Calculated properties

Within DFT-r2SCAN, BaNiPdGa (P21/m) (superlattice with 2/2 periodicity) is found to have a mean bond length at the Pd site for 6-fold coordination of 2.605 Å and a mean bond length at the Ni site for 6-fold coordination of 2.523 Å.
Within PET-MAD-S 1.6 (machine-learned potential), YCu3As2 (P-3m1) is found to have a c11 of 182.6 GPa, a c12 of 85.92 GPa, a c13 of 52.80 GPa, a c33 of 149.5 GPa, a c44 of 15.73 GPa and a maximum zone-centre phonon frequency ω_max of the modelled cell of 201.3 cm-1.